Calculated properties

HSE06 run on β-silicon carbide, Pd(Si) finished: d_min(Pd–C), q = +2 = 2.00 Å, Pd off-site displacement, q = +2 = 0.01 Å, d_min(Pd–C), q = +1 = 2.01 Å, Pd off-site displacement, q = +1 = 0.02 Å, d_min(Pd–C), q = 0 = 2.03 Å, Pd off-site displacement, q = 0 = 0.00 Å